## InAlP2 (P-4m2), scandium on the indium site
r2SCAN results
nearest-neighbour distance d_NN of Sc (neighbour: P), charge 0: 2.55 angstrom
displacement of Sc from the lattice site in charge state 0: 0.02 angstrom